Simulation summary

## O vacancy with 2 N in place of 2 O beside it near the interface of amorphous HfO2 on amorphous In2O3, 2.0 Å from interface 1 on the amorphous HfO2 side
TASK results
remark: one site in one model; includes a wider rearrangement of the stack; the same calculation in HSE06 missed its lab check
thermodynamic transition level ε(+3/+2) relative to the valence band maximum of amorphous In2O3: 1.17 eV